Simulation summary

[PBEsol ΔSCF on r2SCAN geometries] alpha-quartz silicon(IV) oxide, S–N defect pair (S_O–N_O), charge -1, atom: N with 2 Si at 1.61 to 1.63 Å, part of the defect (remark: such values missed their lab check): N 1s binding energy minus that of nitrogen substituting for oxygen in charge state -1 = 0.18 eV
[PBEsol ΔSCF on r2SCAN+rVV10 geometries] amorphous HfO2 with 6.7 OH per nm², N atom (bonded to C and N, and to Hf of the surface) of intact adsorbed 1,2,4-triazole, coverage 0.84 per nm² (remark: not checked against measurements; one small patch, and a learned potential made the glass): core-level N 1s binding-energy shift (relative to N bonded to C and N in gaseous triazole) = -0.74 eV
[HSE06 ΔSCF on r2SCAN geometries] beta-trisilicon tetranitride, Si–O defect pair (Si_N–O_N), charge -2, on the N site with 3 Si at 1.73 to 1.74 Å, atom: N with 3 Si at 1.68 to 1.90 Å, 2.4 Å from the defect (remark: such values missed their lab check): ΔEB(N 1s) relative to the same site in the perfect lattice = -1.76 eV, ΔEB(N 1s) relative to the perfect-crystal N site average = -1.66 eV
[r2SCAN ΔSCF on HSE06 geometries] SiO2 over Si3N4 (model #2), N atom (bonded to 2 Si at 1.66 to 1.68 Å with an angle of 88°; 0.0 Å from the defect's centre; 1.3 Å into the amorphous Si3N4 from the interface) at an N dangling bond (backed by two Si) (charge -1; 1.3 Å into the amorphous Si3N4 from the interface) in a stack (remark: atoms' shifts narrowly missed their lab check; one small model of the interface): ΔBE(N 1s) vs. the interior mean of defect-free amorphous Si3N4 = -2.18 eV
[PBEsol ΔSCF on r2SCAN+rVV10 geometries] clean TiN(100), N atom (bonded to 2 C and Ta; N-C 1.44 to 1.46 Å, N-Ta 2.05 Å) of intact adsorbed Ta(NMe2)5, coverage 0.86 per nm² (remark: not checked against measurements; the hole is probably overscreened in this small cell): core-level N 1s binding-energy shift (relative to N bonded to 2 C and Ta in gaseous Ta(NMe2)5, 1.45, 1.45 and 2.04 Å from its heavy neighbours, after adding the adsorbate-free surface's work function) = -1.33 eV
[PBEsol ΔSCF on r2SCAN+rVV10 geometries] Mo(110) with one threefold-site O atom per two top-layer Mo atoms (2×1 periodicity), N atom (bonded to H and 2 C, and to Mo of the surface; donating an H bond to O) of intact adsorbed HNMe2, coverage 0.89 per nm² (remark: not checked against measurements): core-level N 1s binding-energy shift (relative to N bonded to H and 2 C in gaseous HNMe2, after adding the adsorbate-free surface's work function) = 0.19 eV
[PBEsol ΔSCF on r2SCAN+rVV10 geometries] clean AlN(10-10), N atom (in C2H6N; bonded to 2 C, and to Al of the surface) of reacted SiH(NMe2)3 (split into C4H13N2Si (on Al and N) and C2H6N (on Al)), coverage 1.08 per nm² (remark: not checked against measurements; other products may be lower): EB(N 1s) − EB(N 1s, N bonded to 2 C and Si in gas-phase SiH(NMe2)3) = -1.23 eV
[HSE06 ΔSCF on r2SCAN+rVV10 geometries] (-111)-oriented monoclinic ZrO2 after surface hydroxylation (4.5 × 10¹⁴ OH/cm² in bridging sites), N atom (in C6H18HfN3; bonded to 2 C and Hf) of the adsorbed product of the step O-H* + Hf(NMe2)4 → O-Hf(NMe2)3* + HNMe2, coverage 0.75 per nm² (remark: not checked against measurements; the product may have lower forms): N 1s XPS chemical shift vs. N bonded to 2 C and one Hf in gaseous tetrakis(dimethylamido)hafnium = -0.74 eV